First-principles data

With AK13, we obtain for Rh substituting for Zr in c-Zr3N4 in I-43d (16.7% Rh) a net spin magnetic moment per cell of 0.991 μB and a largest on-site spin moment of 0.483 μB. Calculations on Ge replacing As (Ge(As)) (4-fold site) in La2Rh4NiAs3 (lanthanum rhodium nickel arsenide) in C222, No. 21 (on 1 of 9 sublattice sites) with r²SCAN (remark: doubtful: two programs disagree under PBEsol) yield a net spin magnetic moment per cell of 2.64 μB.